Computed values

| Crystal | Space group | Case | Method | Remark | Orientationally averaged effective hole mass (harmonic average) [m0] |
|---|---|---|---|---|---|
| O₆Pb₂SnTi | Amm2 | [001]–[010] shear strain: +2.25% | PBEsol+U | doubtful | 0.716 |